Calculated properties

With a dielectric-dependent hybrid + SOC, we obtain for a β-AlGaO3/β-Ga0.5Al1.5O3 heterostructure, (001) orientation, at the in-plane lattice constant of β-Ga0.5Al1.5O3 an electron barrier from the first layer into the second of 0.403 eV, a calculated first layer's gap of 6.47 eV and a calculated second layer's gap of 7.04 eV.